Simulation summary

[HSE06] Sc₃RuGa₂Al₃ in P6̄2m: theoretical band gap = 0.0 eV
[PET-OMAD-S (machine-learned potential)] SrAg₂SeTe in P3m1: lowest optical phonon at the zone centre (negative if imaginary) = 42.52 cm⁻¹
[GGA-PBEsol] VGa in Cmcm: volume = 14 Å³/atom
[PET-OMat-S (machine-learned potential)] TaTi₃Mo₄ in Pmmm: shear modulus (Hill average) = 14.18 GPa, Young's modulus (Hill average) = 41.43 GPa, Poisson's ratio (Hill average) = 0.461, longitudinal speed of sound in a polycrystal = 4.647 km/s, transverse speed of sound in a polycrystal = 1.245 km/s, elastic Debye temperature = 167.6 K
[rev-vdW-DF2] kotulskite (PdTe), +1% biaxial strain in the (0001) plane: density of states within about 0.2 eV of the Fermi level = 0.549 states/eV per atom, mean Fermi velocity = 5.564 10⁵ m/s, energy relative to the unstrained cell = 2.091 meV/atom, mean in-plane stress, positive in tension = 1.428 GPa
[LDA] CoPtFe in Imm2: net magnetic moment = 1.5 μB/atom
[r²SCAN] Cu₄TiTe₄ in I4̄2m, +1.5% uniaxial strain along [110] (remark: without LO-TO splitting): highest zone-center phonon frequency = 280 cm-1
[r²SCAN] Al4CoNi in P2/m: volume = 13 Å³/atom
[GGA-PBEsol] WTiSi₂ in P4mm, on the lattice of WMoSi2: phonon-limited resistivity at 300 K = 16 μΩ cm
[r²SCAN] ScCu₂GaO₄ in P3̄m1, +1.5% biaxial strain in the (0001) plane: strain normal to the (0001) plane = -0.719 %
[HSE06] Be₃ZnSeTe₃ in Pm: mean electron effective mass = 0.30 m_e
[MACE-MPA-0 (machine-learned potential)] TeSe₃O in P1, -1% biaxial strain in the (010) plane: volume = 28 Å³/atom